Simulation summary

compound; symmetry; case; theory; remark; calculated lowest direct bandgap [eV]
LiCaCO3F; No. 187; -; GW (G0W0 from r2SCAN); -; 6.796
Ca2NF; No. 166; -; DD-r2SCANH; -; 3.801
In2B3N5; No. 119; at 2 GPa; r2SCAN50+SOC; -; 4.832
Hf3SnSe8; No. 3; -; HSE06; doubtful; 0.424